First-principles data

When the (001) surface of tetragonal Ta2Cr intermetallic (I4/mmm) (d_slab = 19.3 Å) is calculated with HSE06, the vacuum work function is 4.22 eV.

We ran HSE06 on the (11-20) surface of rhombohedral potassium niobium oxide (KNbO3) (R-3) (d_slab = 10.9 Å) and found that its ionization energy is 7.61 eV.

When the (110) surface of orthorhombic strontium magnesium germanide (SrMgGe3) (Cmcm) (d_slab = 8.5 Å) is calculated with PBEsol, the DOS near EF (about ±0.2 eV) is 0.387 states/eV per atom.

When the (100) surface of monoclinic magnesium cadmium zinc oxide (MgCdZn4O6) (C2/m) (d_slab = 19.5 Å) is calculated with WC, the ionization energy is 5.44 eV.